DFT results

Crystal & Symmetry & Case & Functional & Remark & Result & observed \\
\hline
VW2Se4Te2 & P3m1 & - & rVV10 & - & lattice constant a 3.424 Å; lattice constant c 20.78 Å; density 7.788 g/cm³; mean distance to the nearest neighbour 2.625 Å; shortest distance from V to its first shell of neighbours 2.697 Å; longest distance from V to its first shell of neighbours 2.699 Å & - \\
geikielite (magnesium metatitanate) & R-3 & -3% uniaxial strain along [0001] & SevenNet-l3i5+D3(BJ) (machine-learned potential) & - & energy relative to the unstrained cell 6.279 meV/atom; uniaxial stress, positive in tension -6.481 GPa & - \\
GeSi13 & Cm & +1.6% uniaxial strain along [010] & HSE06@PBE & - & theoretical smallest direct gap 1.302 eV & - \\
Be3HgS4 & P-43m & on the lattice of Be3HgSe4 & r2SCAN & - & elastic constant C44 33.57 GPa; Poisson's ratio (Hill average) 0.193; longitudinal speed of sound in a polycrystal 4.784 km/s; transverse speed of sound in a polycrystal 2.950 km/s; elastic Debye temperature 356.9 K & - \\
PbCdRb2Te4 & I-42m & - & BEEF-vdW & - & elastic constant C44 5.10 GPa; Poisson's ratio (Hill average) 0.282; longitudinal speed of sound in a polycrystal 2.159 km/s; transverse speed of sound in a polycrystal 1.190 km/s; elastic Debye temperature 115.5 K & - \\
NbTa3K4O12 & Im-3m & -2% biaxial strain in the (111) plane & MACE-MPA-0 (machine-learned potential) & - & energy relative to the unstrained cell 10.70 meV/atom; mean in-plane stress, positive in tension -6.616 GPa & - \\
PbH3Br & Cmc21 & - & HSE06+D3 & - & lattice constant a 7.827 Å; lattice constant b 5.902 Å; lattice constant c 8.795 Å; density 4.743 g/cm³; mean distance to the nearest neighbour 1.953 Å; shortest distance from Br to its first shell of neighbours 2.842 Å & - \\
C16H8Br8GaS4Se8 & C2/c & - & LDA & - & density of states within about 0.4 eV of the Fermi level 0.072 states/eV per atom & - \\
CaAl2S4 (calcium thioaluminate) & I4/m & - & PBEsol & - & volume 23 Å³ per atom & - \\
Pb2Ag6Ca & P4/mmm & - & HSE06 & - & formation energy -0.1 eV per atom & - \\
Al4BP5 & I-4m2 & - & SCAN+rVV10 & - & formation energy -0.5 eV per atom & - \\
Co3NiAl2 & Cm & - & HSE06 & - & theoretical band gap 0.0 eV & - \\
NiMoNb2Ti2 & P4mm & -1.5% biaxial strain in the (110) plane & r2SCAN & - & density of states within about 0.2 eV of the Fermi level 0.991 states/eV per atom; energy relative to the unstrained cell 3.350 meV/atom; mean in-plane stress, positive in tension -2.423 GPa & - \\
CoNi3SiGe & P3m1 & at 6 GPa & r2SCAN & - & theoretical band gap 0.0 eV & - \\
GaSbSe & Cm & at 4 GPa & HSE06 & - & theoretical smallest direct gap 2.011 eV & - \\
Mg3HgSe2Te2 & R3m & - & PBEsol & - & hole mass (harmonic mean over directions) 0.196 m_e & - \\
VNbLi2S4 & P-6m2 & - & r2SCAN-L & - & formation energy -1.4 eV per atom & - \\
GaZnBa2 & Imm2 & - & PBEsol & - & volume 30 Å³ per atom & - \\
rock-salt calcia & Fm-3m & -2.4% biaxial strain in the (110) plane & MACE-MPA-0 (machine-learned potential) & - & energy relative to the unstrained cell 12.30 meV/atom; mean in-plane stress, positive in tension -6.011 GPa & - \\
Co2Cu & P-3m1 & - & LDA & - & density of states within about 0.2 eV of the Fermi level 0.874 states/eV per atom; mean Fermi velocity 3.266 10⁵ m/s; spin polarisation near the Fermi level -60.41 %; largest spin moment on one atom 1.548 μB & - \\
AgK5O2Se & P4/mmm & - & PBEsol & - & theoretical band gap 1.6 eV & - \\
La3AuN3 & P4/mmm & +1.5% uniaxial strain along [100] & SOGGA & - & density of states within about 0.2 eV of the Fermi level 0.263 states/eV per atom; energy relative to the unstrained cell 1.837 meV/atom; uniaxial stress, positive in tension 2.311 GPa & - \\
Ir4RuFe & P2/m & - & PET-OMat-S (machine-learned potential) & - & volume 14 Å³ per atom & - \\
Sc2S2Se & R-3m & - & rMS-RPBEl & - & mean electron effective mass 0.78 electron masses & - \\
GaAgPdBa & R3m & - & SevenNet-0 (machine-learned potential) & - & bulk modulus 48 GPa & - \\
Lu2O3 (lutetium(III) oxide) & Cmcm & -3% biaxial strain in the (010) plane & r2SCAN & - & lattice constant a 3.078 Å; lattice constant b 10.72 Å; lattice constant c 7.366 Å; density 10.88 g/cm³; mean distance to the nearest neighbour 2.184 Å; shortest distance from Lu to its first shell of neighbours 2.145 Å & unstrained Lu2O3 (cubic, Ia-3): density = 9.41 g/cm³ (298 K) \\
W3NbS3Se5 & P3m1 & +1% biaxial strain in the (0001) plane & HSE06+D3(BJ) & - & theoretical band gap 0.0 eV & - \\
Nb15Ti & Pm-3m & +0.8% biaxial strain in the (110) plane & r2SCAN+D3(BJ)-ATM & - & volume 18 Å³ per atom & - \\
IrCaNaH6 & P4/nmm & +1.6% biaxial strain in the (001) plane & BLYP & - & theoretical smallest direct gap 3.458 eV & - \\
CuAgSe6 & C2/m & -1% biaxial strain in the (100) plane & vdW-DF2 & - & density of states within about 0.2 eV of the Fermi level 0.363 states/eV per atom & - \\
Ba2Pt4GeSb3 & P-4m2 & +2.4% biaxial strain in the (110) plane, other dimensions held & PBEsol & - & theoretical band gap 0.0 eV & - \\
Sn4LiPt3Sr2 & P-4m2 & - & SOGGA & doubtful & density of states within about 0.2 eV of the Fermi level 0.451 states/eV per atom & - \\